First-principles data

HISS run on Rh2RuAl4 (#160), (0001)-plane biaxial strain: +2% (remark: doubtful: the average over energy may be far from the value at the Fermi level itself, and can even change the other way) finished: density of states within about 0.2 eV of the Fermi level = 0.474 states/eV per atom
r2SCAN meta-GGA run on IrIn2 (Fddd), -2.25% uniaxial strain along [100] finished: lattice constant a = 5.239 Å, lattice constant b = 9.986 Å, lattice constant c = 18.19 Å, density = 11.78 g/cm³, mean distance to the nearest neighbour = 2.718 Å, shortest distance from In to its first shell of neighbours = 2.703 Å